compound & symmetry & system & method & remark & result \\
\hline
magnesium cadmium sulfide MgCd$_{2}$S$_{3}$ & Imm2 & vanadium substituting for Mg & r2SCAN with HSE06 band edges & - & (+/2+) charge transition level above the VBM 0.30 eV; (+/2+) charge transition level below the CBM 2.48 eV; (0/+) charge transition level above the VBM 2.11 eV; (0/+) charge transition level below the CBM 0.67 eV \\
strontium hafnium titanium oxide Sr$_{3}$HfTi$_{2}$O$_{9}$ & P-3m1 & (10-12) face, outermost layer half a layer of O, subsurface Sr$_{3}$HfTi$_{2}$O$_{3}$, from the bulk band edges & DFT-r2SCAN & - & EA 3.7 eV \\
Ga$_{2}$TeS$_{2}$ & Cc & antisite Te on the Ga sublattice (TeGa), Wyck. 4a, frac. coords. 0 0.07 0 & DFT-HSE06 & further charges may be stable & (2−/−) charge transition level above the VBM 2.14 eV; (2−/−) charge transition level below the CBM 0.39 eV; (3−/2−) charge transition level above the VBM 2.39 eV; (3−/2−) charge transition level below the CBM 0.14 eV \\
CoAs$_{2}$O$_{6}$ & P-31m & neutral As-site vacancy (VAs), As-rich & r2SCAN+U & - & formation energy E$_{f}$ 10.3 eV \\